{"compound": "greenockite (cadmium sulphide)", "system": "temperature: 900, bands: hse06, carriers: holes, doping: 19", "method": "strained cells' stresses (r2SCAN+rVV10)", "longitudinal modulus used as AMSET input [GPa]": 84}
{"compound": "MnPdF6", "space_group": "R-3", "method": "HSE06", "theoretical smallest valence-to-conduction band separation at the same k-point [eV]": 3.48}
{"compound": "ZrMo2B2", "space_group": "P4/mbm", "system": "spin-orbit: if heavy", "method": "isotropic Eliashberg theory in r2SCAN", "isotropic Eliashberg Tc (r2SCAN, SOC-corrected where applicable) [K]": 0.0}
{"compound": "Ag2Ga2SeS3", "space_group": "C2", "method": "r²SCAN", "ρ_calc [g/cm³]": 4.94, "formation energy ΔEcp relative to the most competing phases [meV/atom]": 3, "crystal binding energy relative to isolated atoms [eV/atom]": 3.46}